Simulation summary

formula; system; functional; remark; ΔE of dissociation at 0 K [eV]
the gas-phase dissociation Rh(acac)2⁺ → Rh(acac)⁺ + acac; acac: acetylacetonato; ωB97M-V//ωB97X-D3(BJ); "not checked against measurements; a ground state's spin is unsure"; 3.40
gas-phase dissociation Hthd⁻ → (CH3)3CCCHC(O)C(CH3)3⁻ + OH; parent molecule: 2,2,6,6-tetramethyl-3,5-heptanedione (enol); ωB97M-V//ωB97X-D3(BJ); "not checked against measurements; more diffuse functions might bind the anion more; the ion is at best metastable; a dipole-bound anion wouldn't show in this basis"; 3.63
the gas-phase dissociation PH2(SiH3)⁺ → PH(SiH3)⁺ (rearranged) + H; -; ωB97M-V//ωB97X-D3(BJ); not checked against measurements; 2.11
the gas-phase dissociation IrCp(CO)(SMe2)⁺ → Ir(CO)(SMe2)⁺ + Cp; -; ωB97M-V//ωB97X-D3(BJ); "not checked against measurements; a ground state's spin is unsure"; 4.70
gas-phase dissociation Mo(NtBu)2Me2⁺ → Mo(NtBu)Me2⁺ + NtBu; -; ωB97M-V//ωB97X-D3(BJ); not checked against measurements; 3.60
Ca(O2CH)2⁻(g) → Ca(O2CH)(g) + O2CH⁻(g); -; ωB97M-V//ωB97X-D3(BJ); not checked against measurements; 2.52
gas-phase dissociation ZnMe(OH)⁺ → Zn(OH)⁺ + CH3; -; ωB97M-V//ωB97X-D3(BJ); not checked against measurements; 1.76
gas-phase fragmentation [SbO(OH)]⁺ → [SbO]⁺ + OH; -; ωB97M-V//ωB97X-D3(BJ); not checked against measurements; 2.10
gas-phase dissociation tBuSH⁻ (in loosely held pieces) → (CH3)2CSH + CH3⁻; parent molecule: tert-butanethiol; ωB97M-V//ωB97X-D3(BJ); "not checked against measurements; the ion is at best metastable"; 2.95
gas-phase cleavage of the parent ion ZrCl2I⁺ into the fragment ion ZrCl2⁺ and atomic I; -; ωB97M-V//ωB97X-D3(BJ); not checked against measurements; 3.12
gas-phase dissociation InMe(NHMe)⁺ → In(NHMe) + CH3⁺; -; ωB97M-V//ωB97X-D3(BJ); not checked against measurements; 4.46
gas-phase dissociation GeMe3(OPh)⁻ → GeMe2(OPh)⁻ + CH3; -; ωB97M-V//ωB97X-D3(BJ); "not checked against measurements; the ion is at best metastable"; 0.78
the gas-phase dissociation Ga(hfac)⁻ → Ga⁻ + hfac; hfac: hexafluoroacetylacetonato; ωB97M-V//ωB97X-D3(BJ); "not checked against measurements; an atom's spin-orbit lowering may be too small"; 6.19
gas-phase cleavage of the parent ion WOF⁺ into the fragment ion WO⁺ and atomic F; -; ωB97M-V//ωB97X-D3(BJ); not checked against measurements; 5.06
the gas-phase dissociation TaO2Br⁺ → TaO2 + Br⁺; -; ωB97M-V//ωB97X-D3(BJ); not checked against measurements; 5.22
gas-phase dissociation GaMe3(OMe2)⁺ → GaMe2(OMe2) + CH3⁺; -; ωB97M-V//ωB97X-D3(BJ); not checked against measurements; 5.30
gas-phase dissociation guan⁺ (rearranged) → (CH3)2CHNC(N(CH3)2)NC(CH3)2 + H⁺; parent molecule: the neutral radical of the N,N'-diisopropyl-2-dimethylamidoguanidinato ligand; ωB97M-V//ωB97X-D3(BJ); not checked against measurements; 9.12
the gas-phase dissociation InCl3(CO)⁺ → InCl3 + CO⁺; -; ωB97M-V//ωB97X-D3(BJ); not checked against measurements; 3.92
unimolecular decomposition RhF(CO)3⁻ → F⁻ + Rh(CO)3 in vacuum; -; ωB97M-V//ωB97X-D3(BJ); not checked against measurements; 2.17
the gas-phase dissociation WO2H⁻ → WO2 + H⁻; -; ωB97M-V//ωB97X-D3(BJ); "not checked against measurements; a ground state's spin is unsure; spin-contaminated"; 4.76
gas-phase dissociation MoCl5(SH)⁺ (rearranged) → MoCl5 + SH⁺; -; ωB97M-V//ωB97X-D3(BJ); not checked against measurements; 3.29
reaction W(O)H2⁺(g) → WH2(g) + O⁺(g); -; ωB97M-V//ωB97X-D3(BJ); not checked against measurements; 12.89
unimolecular decomposition TaH2F2⁻ → F⁻ + TaH2F in vacuum; -; ωB97M-V//ωB97X-D3(BJ); "not checked against measurements; a ground state's spin is unsure"; 4.03
gas-phase dissociation GaH3(SMe2)⁺ (in loosely held pieces) → GaH3⁺ (as loosely held pieces) + Me2S; -; ωB97M-V//ωB97X-D3(BJ); "not checked against measurements; DFT may falsely share the charge between the ion's pieces"; 2.30